crystal  space group  system  method  remark  result
RhF₆* → RhF₅* + F* on Rh(111) already carrying 23.8 × 10¹⁴ B adatoms/cm²  -  slab area 1.01 × 10⁻¹⁴ cm² per cell  r²SCAN+rVV10//rev-vdW-DF2  the same calculation in rev-vdW-DF2 missed its lab check on clean surfaces' barriers; the layer has a lower arrangement that the search missed; the surface itself rearranges; counts from the reactant's rearranged layer; the slab's lower magnetic state isn't used; it binds differently on the clean surface  change in apparent activation energy relative to the clean surface, both measured from the gas phase -3.00 eV
Ru2Al3  I4/mmm  free-standing 0.44 nm thick (110) film, 2 atomic layers  r²SCAN  not checked against measurements; magnetic here, unlike the bulk, perhaps spuriously  energy ΔE above the bulk crystalline phase (T = 0 K) 0.891 eV/atom; excess energy normalized by the nominal surface area at 0 K 2.30 J/m²
α-quartz SiO2  P3221  Ga on Si's site next to Mg on Si's site, in its lowest form at each charge  HSE06  not checked against measurements  relaxation volume of the defect with charge 0 7.7 Å^3
non-crystalline Si₂N₂O with functional groups at areal densities of 1.7 nm⁻² (NH₂), 3.4 nm⁻² (OH) and 3.4 nm⁻² (NH)  -  etch step (*NH)(*O)SiF2 + HF(g) + H2O(g) → (*O)SiF3···*NH2 + H2O(g) (HF adding across the Si-N back bond, with H2O as the proton's relay; once the site has reacted with 1 HF), at the Si initially coordinated to two F (1.58, 1.60 Å), one O (1.62 Å) and one N (1.68 Å), 1.18 nm² surface cell  r²SCAN+rVV10  not checked against measurements; one patch of a glass that a learned potential made; one site of one small amorphous model; the surface is metastable, as it has a lower form  energy of co-adsorption of both molecules prior to reaction (exothermic negative) -1.71 eV